DFT results

* BCl₃* → BCl₂* + Cl* on Rh(211): RPBE//rev-vdW-DF2 activation barrier from the adsorbed reactant 0.07 eV, energy of the transition state relative to the gas-phase reactant -0.56 eV
* perovskite-type BaTiO₃ in which silicon replaces 1 of the titanium atoms in 8 formula units, stress-free, space group Cm, pseudocubic axes a ≤ b ≤ c: r2SCAN+rVV10 (remark: not checked against measurements; functionals give different space groups; the cell is polar, so this may be a frozen ferroelectric's response; includes local shifts around the defects) ionic polarization from formal charges 27.4 μC/cm²
* Cu(100) with a quarter monolayer of I: RPBE (remark: the added element's arrangement is assumed) work function 4.41 eV
* HfO₂ with an amorphous structure, reaction Hf-O + NH3 → Hf-NH2 + H-O of one molecule with one Hf-O bond, for cleavage of one 1.92 Å bond chosen for its low transition- and final-state energies, with attack on Hf bound to 7 O and the leaving O bridging 2 Hf at 113°: r2SCAN on r2SCAN+rVV10 geometries (remark: not checked against measurements; a learned potential made the glass; other bonds change too; the search is unsure in glasses with a metal) energy of the molecule beside the bond before it reacts (relative to the free gas and the empty glass) -0.33 eV